Calculated properties

compound	symmetry	case	method	remark	work function [eV]
Ca6PdBi2	P-62m, hexagonal	(10-10) slab, 7.2 Å film	DFT-PBEsol	-	2.99
Mg2RuGa	P63/mmc	(10-10) surface, 3.7 Å film	DFT-PBEsol	-	3.37
Nb2Sn	I4/mmm	(001) surface, 13.6 Å film	hybrid DFT (HSE06)	-	3.64
Ta2Nb	P-3m1, trigonal	(10-10) slab, 4.0 Å film	WC	-	4.20
CuSn2	Fm-3m, cubic	(111) slab, 11.1 Å film	hybrid DFT (HSE06)	-	4.16
WRh2Co	-	(100)-cut slab, about 8 Å thick ({0001} on the underlying hexagonal axes)	DFT (r2SCAN)	doubtful	5.18
MgLaIrSi2	I-4m2, tetragonal	(100) slab, 8.2 Å film	optB86b-vdW	-	3.77
TaSnS4	C2/m, monoclinic	two-dimensional structure, 2 layers	HSE06+D3(BJ)	doubtful	5.74
ordered FeGe0.5Si0.5	P4/mmm, tetragonal	(110) slab, 9.9 Å film	hybrid DFT (HSE06)	-	4.81
Sc5PtAu4	P4/mmm	(101) surface, 6.6 Å film	DFT-PBEsol	-	3.57
NbMoS4	Cm, monoclinic	two-dimensional structure, 2 layers	r2SCAN+rVV10	-	6.23
TiPtAuCu	I-4m2, tetragonal	(100) slab, 9.7 Å film	MGGAC	-	4.96
PtIn5	I4/mcm, tetragonal	(100) slab, 3.5 Å film	hybrid DFT (HSE06)	-	3.95
Sc3HfCu2	P4mm, tetragonal	(110) slab, 4.5 Å film	MGGAC	-	3.44
ordered Hf0.25Zr0.25Ti0.5S2	-	substitutional Sc on the Ti site in a sheet, 1 in 6	DFT-PBEsol	doubtful	6.40
Ti3Te4	-	(110)-cut slab, about 7 Å thick	DFT (r2SCAN)	-	4.45
Y4HfN5	I4/m, tetragonal	(110) slab, 10.7 Å film	DFT (LDA)	-	1.32
Ru2CoAl3	P4/nmm, tetragonal	(100) slab, 6.2 Å film	HISS	doubtful	4.88
Mg8Ag6Sn	-	(10-11)-cut slab, about 13 Å thick (on the ordered crystal's own axes), with Zn for the outermost Ag	hybrid DFT (HSE06)	-	3.94
Nb4SbSe8	F-43m, cubic	(001) slab, 15.8 Å film	DFT (r2SCAN)	-	4.87
BaNiCu2	R-3m, rhombohedral	(11-20) slab, 4.2 Å film	DFT-PBEsol	-	3.54
Ru2CoNi2Al5	P4/mmm	(110) surface, 4.2 Å film	DFT (r2SCAN)	-	4.77
IrBiP	P21/c, monoclinic	(001) slab, 11.7 Å film	DFT-PBEsol	-	4.54
VHf3NbC5	-	(010)-cut slab, about 9 Å thick (on the ordered crystal's own axes), with W for the outermost Nb	HISS	-	3.68